crystal; symmetry; case; method; remark; result
NiSi; Pnma; interstitial O diffusion, along the fastest direction [010], p(O2) = 1 bar, assuming a dilute solution and no compound formation; r2SCAN+rVV10 + harmonic transition-state theory on rescaled r2SCAN geometries and vibrations; not checked against measurements; "log10 permeability in atoms/(m·s) at 100 °C 11.2; log10 permeability in atoms/(m·s) at 400 °C 14.0; log10 permeability in atoms/(m·s) at 800 °C 15.4"
a Si vacancy near the interface of nitrided SiO2 on the polar faces of 4H-SiC; -; 0.6 Å into the 4H-SiC from interface 1, the Si face, (0001), of 4H-SiC against nitrided SiO2, at a site bonded to 3 C + 1 N; HISS; "one site in one model; the defect moves or rebonds away from this site; the same calculation in HSE06 missed its lab check"; effective Hubbard correlation energy U of the defect at charge +1 0.99 eV
cubic Y2O3; Ia-3; oxygen–yttrium divacancy (VO–VY), charge 0, spin 1/2, on the Y site with 6 O at a mean 2.28 Å, about C1 symmetry, nucleus: O with 3 Y at 2.14 to 2.19 Å, 3.27 Å from the atom with the most spin; DD-PBE0 on HSE06 geometries; this charge is never the stable one; "¹⁷O isotropic hyperfine coupling constant -2.61 MHz; anisotropic ¹⁷O hyperfine coupling constant b (A∥ = a + 2b) -2.90 MHz; oxygen-17 quadrupole coupling constant (QCC) -1.40 MHz; atomic spin population (Voronoi partitioning) 0.016 electrons"
(0001)-oriented α-Al2O3 with a bare surface; -; "band of the Si-O stretch of O bonded to three Al and Si (mixed with the symmetric Al-O stretch of O bonded to three Al and Si; one mode per cell) at the reacting site after the step SiMe3Cl → SiMe3* + Cl*, 1.4 nm² per periodic cell"; GGA-PBEsol; "not checked against measurements; other bonds also changed, which the equation doesn't show; the product may have lower forms; rough, from few k-points"; integrated IR absorption intensity per cell, summed over both in-plane polarisations 39 km/mol
AlN(0001) slab with three F adatoms per four first-layer Al atoms; -; "C atom (bonded to O and 2 C; one of 2 alike) of intact adsorbed acetylacetone (enol), θ = 1.00 nm⁻²"; r2SCAN+rVV10; "the slab has an unscreened polarization field; a bond of the surface opens"; "carbon–oxygen bond length 1.27 Å; shortest C-C bond distance 1.42 Å; longest C–C bond length 1.47 Å; height relative to the topmost heavy atom of the surface before adsorption 1.1 Å"
cubic diamond (C); -; diffusion of the Te_C-Vac_C complex, path: the lowest for long-range travel, charge 0; r²SCAN; "depends on the cell's size; this method missed its lab check"; "migration volume (positive if pressure raises the barrier) 3.4 Å³; rate of change of the diffusion barrier with equibiaxial tensile strain in the (001) plane, lowest value over orientations -452 meV/%; highest slope of migration energy vs. tensile biaxial strain in the (001) plane among hop orientations 67 meV/%; lower limit over orientations of the slope of hopping barrier versus tensile strain, uniaxial loading along [110] -358 meV/%; largest (most positive) strain coefficient of the migration energy among orientations, under uniaxial tension along [110] 382 meV/%"
Ta diffusion along the coincidence interface between Rh (111) and the O-terminated (0001) face of α-quartz SiO2; -; 13:4 heterointerface supercell, azimuthal angle 13.9°, misfit strain of -1.5% and -1.5% accommodated in SiO2; r²SCAN; "this method missed its lab check; an idealized interface"; "diffusion barrier of the Ta_RhV_Rh pair along [-101] 2.72 eV; diffusion barrier of the Ta_RhV_Rh pair along [1-21] 2.72 eV"
amorphous Ga-Zn-O with Ga:Zn = 5:1; -; "Ga atom (bonded to 5 O; 3.34 Å from the defect) at an O vacancy holding one H (charge +1; as H on metal; the missing O was bonded to 3 Ga; nearest metals Ga at 1.6 Å, Ga at 2.0 Å, Ga at 3.0 Å, Ga at 3.1 Å and Zn at 3.3 Å)"; r²SCAN; "not checked against measurements; a learned potential made the glass; includes a lasting rearrangement of the glass; without the cell's charged background, about 0.2 eV higher per unit of positive charge; with the core hole its sign may differ"; "initial-state ΔBE(Ga 1s) vs. the Ga mean in the defect-free film 0.21 eV; Ga 1s binding energy shift in the initial-state approximation, relative to the same atom without the defect 0.40 eV"
Ti2AlC; P6_3/mmc; bound F–vacancy pair, with the vacancy on the Ti site,, F with 3 Ti neighbors, one Al vacates its site to form the antisite Al_Ti, incl. vacancy formation, μ_F from F2(g), μ_Ti from pure Ti; RPBE on rescaled r2SCAN geometries; not checked against measurements; "dissolution energy neglecting zero-point vibrations -0.15 eV; ZPE-corrected solution energy (ZPE from r2SCAN) -0.12 eV"
normal-density amorphous SiO2 prepared by bond switching with a single W interstitial; -; total charge +3, EF halfway between the band edges, sample mean over cells with the metal at each cell's lowest-energy site; PBEsol on r2SCAN geometries; "not checked against measurements; the glass is a bond-switching model"; "heat of solution relative to bulk W 9.92 eV; incorporation energy relative to an isolated W atom 0.77 eV"
complex formation equilibrium C3H4N2 + [Co(C3H4N2)2(H2O)4]²⁺ ⇌ [Co(C3H4N2)3(H2O)3]²⁺ + H2O in aqueous medium; -; ligand, in any protonation state: imidazole; LC-ωPBE-D3(BJ)/SMD//B3LYP-D4 with no outer waters; "the same calculation in ωB97M-V/SMD missed its lab check; the method's mean absolute error on like measurements is 10.4 log units"; lg K for complex formation at 25 °C 2.6
fluorinated monoclinic HfO2(-111), with 18.3 F per nm²; -; "surface Hf atom (bonded to 4 F and 4 O; 2.2 Å below the adsorbate-free surface's top heavy atom) beside reacted AlHMe2 (split into CH3Al (on F) and CH4 (with no bond to the surface)), coverage 0.76 per nm²"; r2SCAN on r2SCAN+rVV10 geometries; "the surface is metastable, as it has a lower form; other products may be lower; less sure, as electrons probably drifted into a level that the hole pulls down"; net Bader charge of the core-ionized hafnium atom, core-hole charge included 2.91 e